crystal; system; functional; remark; result
a free-standing (101) film of 8 cation layers cut from polar orthorhombic (Pca21) Hf0.5Zr0.5O2; polar axis c, Hf and Zr in alternate planes, at +1.5% biaxial strain, bare; r2SCAN+rVV10; "not checked against measurements; it may have no barrier to the lower form; only metastable"; "average bond length in cation layer 1 from the positive polar surface 2.057 Å; average bond length in cation layer 2 from the positive polar surface 2.135 Å; average bond length in cation layer 3 from the positive polar surface 2.142 Å; average bond length in cation layer 4 from the positive polar surface 2.132 Å; average bond length in cation layer 5 from the positive polar surface 2.128 Å; average bond length in cation layer 6 from the positive polar surface 2.138 Å"
nonpolar o-phase (Pbcn) HfO2 (010) film with 5 layers of metal ions and vacuum on both sides; indices based on a 4.9 × 5.7 × 5.2 Å unit cell, bare surfaces; r2SCAN+rVV10; not checked against measurements; "⟨d_bond⟩ in cation layer 1 from the surface (both faces averaged) 2.037 Å; ⟨d_bond⟩ in cation layer 2 from the surface (both faces averaged) 2.080 Å; ⟨d_bond⟩ in cation layer 3 from the surface (both faces averaged) 2.081 Å"